First-principles data

When a Ti_Rh center in B2 RhIn (1 in every 16 substituted) is calculated with DFT-HSE06 (remark: doubtful), the substitution energy is 1.37 eV.
We ran DFT-r2SCAN on an In_Ga center in GaAl₃N₄ (space group P2₁, no. 4) (1 in every 4 substituted) and found that its substitution energy is 1.54 eV.
When a Sb_W center in BaWO₄ (space group C2/c, no. 15) (1 in every 4 substituted) is calculated with DFT-r2SCAN (remark: doubtful), the substitution energy is 6.68 eV.
When a Fe_Ti center in alpha2-Ti₃Al (1 in every 18 substituted) is calculated with MACE-MPA-0+D3(BJ) (machine-learned potential), the substitution energy is 0.38 eV.
We ran DFT-PBEsol on a Ge_Sb center in Ti₂PSb (space group P6₃/mmc, no. 194) (1 in every 8 substituted) and found that its substitution energy is 0.43 eV.
We ran DFT-r2SCAN on a Zr_Th center (8-fold site) in Th₅Pb₃ (space group P6₃/mcm, no. 193) (1 in every 20 substituted) and found that its substitution energy is 0.20 eV.
We ran DFT-PBEsol on a Pb_Sr center in alpha-SrCN₂ (1 in every 8 substituted) and found that its substitution energy is 3.98 eV.
When a S_O center (site 4 of 4) in YScTa₂O₈ (space group C2, no. 5) (1 in every 16 substituted) is calculated with AM05 (remark: doubtful: it includes the strain energy of another functional's geometry), the substitution energy is 4.25 eV.
We ran DFT-PBEsol on a Sb_Ta center in C15 TaV₂ (1 in every 8 substituted) and found that its substitution energy is 0.12 eV.
We ran BEEF-vdW on a Zn_Pt center in Sr₅Pt₂Sn (space group Fmmm, no. 69) (1 in every 8 substituted) (remark: doubtful: it includes the strain energy of another functional's geometry) and found that its substitution energy is 1.61 eV.
When Nb substituting for Sn in alpha-Sn (space group Fd-3m) (1 in 32) is calculated with DFT-r2SCAN, the substitution energy is 3.24 eV.
We ran DFT-HSE06 on Cd substituting for Sb in LaAuSb (space group P63/mmc) (1 in 12) and found that its substitution energy is 1.71 eV.
When a Cu_Ru center (8-fold site) in Ru₂RhCoAl₄ (space group R3m, no. 160) (1 in every 8 substituted) is calculated with DFT-PBEsol, the substitution energy is 0.37 eV.
When a Sb_Ge center (site 5 of 5) in SnGe₅ (space group P2₁, no. 4) (1 in every 20 substituted) is calculated with DFT (LDA), the substitution energy is 0.31 eV.
When a Ru_Ta center (10-fold site) in Ta₂Si (space group Pnma, no. 62) (1 in every 16 substituted) is calculated with BLYP (remark: doubtful: it includes the strain energy of another functional's geometry), the substitution energy is 0.47 eV.
We ran PET-MAD-S 1.6 (machine-learned potential) on Se substituting for Sb in famatinite Cu3SbS4 (space group I-42m) (1 in 4) and found that its substitution energy is 1.59 eV.
When an As_P center (site 1 of 3) in Ca₂Ir₃RhP₄ (space group C222, no. 21) (1 in every 12 substituted) is calculated with r²SCAN+SOC (remark: doubtful: it includes the strain energy of another functional's geometry), the substitution energy is 0.88 eV.
We ran DFT-r2SCAN on vanadium incorporated on the Ta sublattice in TaPd (space group P4/nmm, no. 129) (1 in every 16 substituted) and found that its substitution energy is 0.50 eV.
We ran DFT-r2SCAN on a Zr_Ga center (4-fold site) in β-Ga₂O₃ (1 in every 12 substituted) (remark: doubtful) and found that its substitution energy is -1.31 eV.
When Bi substituting for S in Cs3KS2 (space group P-4m2) (1 in 8) is calculated with r²SCAN+D4, the substitution energy is 3.09 eV.
When a Mg_Pt center in A15 Nb₃Pt (1 in every 8 substituted) is calculated with r²SCAN+SOC, the substitution energy is 2.45 eV.
When an Au_Pd center in TaPd₂ (space group Immm, no. 71) (1 in every 18 substituted) is calculated with DFT-PBEsol, the substitution energy is 0.31 eV.
When a P_Se center (5-fold site) in CaY₂Se₄ (space group P2/m, no. 10) (1 in every 16 substituted) is calculated with MACE-MPA-0 (machine-learned potential), the substitution energy is 1.70 eV.
When a Ge_Cu center (site 2 of 2) in BaCu₃O₄ (space group Cmmm, no. 65) (1 in every 12 substituted) is calculated with MACE-MPA-0 (machine-learned potential), the substitution energy is -1.02 eV.